First-principles data

orthorhombic O₁₆SiSn₇ [No. 71] / r2SCAN / net magnetization 0.0 Bohr magnetons per atom
Zr4SiC2 [Cmcm] / r2SCAN+rVV10 / net magnetization 0.0 Bohr magnetons per atom
monoclinic Cs₈F₄₈H₈Hg₇Tc [No. 8] / r2SCAN (remark: the magnetic order is undecided) / net magnetization 0.0 Bohr magnetons per atom
hexagonal LaNaSn [No. 194] / r2SCAN / net magnetization 0.0 Bohr magnetons per atom
orthorhombic InS₃Sc [No. 36] / HSE06+D3 / net magnetization 0.0 Bohr magnetons per atom
Ga7Ti8RuF48 [P-1] / HSE06 / net magnetization 0.1 Bohr magnetons per atom
rhombohedral HfO₅₆V₁₆Zr₇ [No. 148] / r2SCAN / net magnetization 0.0 Bohr magnetons per atom
Ag3SbS4 [Pmn21] / HSE06 / net magnetization 0.0 Bohr magnetons per atom
β-MgPd₃ / r2SCAN / net magnetization 0.0 Bohr magnetons per atom
monoclinic K₄Nb₂O₇ [No. 12] / r2SCAN0 / net magnetization 0.0 Bohr magnetons per atom
Be31PdO32 [P1] / r2SCAN (remark: the magnetic order is undecided) / net magnetization 0.0 Bohr magnetons per atom
tetragonal In₃Mg₆Pd [No. 123] / r2SCAN / net magnetization 0.0 Bohr magnetons per atom
orthorhombic Cd₃MgS₄ [No. 31] / r2SCAN+rVV10 / net magnetization 0.0 Bohr magnetons per atom
LaMg4Ir [P3221] / r2SCAN / net magnetization 0.0 Bohr magnetons per atom
monoclinic O₆TiV₂ [No. 8] / r2SCAN+U / net magnetization 0.0 Bohr magnetons per atom
hexagonal AlC₂GeV₄ [No. 187] / PBEsol / net magnetization 0.0 Bohr magnetons per atom